{"formula": "adsorbate-free Cu(110)", "case": "surface Cu atom (bonded to 11 Cu, and to Co of the adsorbate; 1.2 Å below the adsorbate-free surface's top heavy atom) beside the adsorbed product of the step CoCp(CO)2 → Co(C5H5)(CO)* + CO*, adsorbed at a surface density of 0.93 × 10¹⁴ per cm²", "xc": "RPBE ΔSCF on r2SCAN+rVV10 geometries", "remark": "its lab check passed, but had no case like this; the product may have lower forms", "core-level Cu 2p3/2 binding energy (from the Fermi level, calibrated to one measured line) [eV]": 932.70, "core-level Cu 2p3/2 binding-energy shift (relative to the substrate's own line) [eV]": -0.11}